zinc-blende CdTe [F-43m], As on Te's site next to P on Te's site, charge +2 | r2SCAN meta-GGA | Bader charge of Te (one atom 5.8 Å from the defect's centre) -0.58 e | Bader charge of Cd (one atom 5.8 Å from the defect's centre) 0.57 e | Bader charge of Te (one atom 6.4 Å from the defect's centre) -0.58 e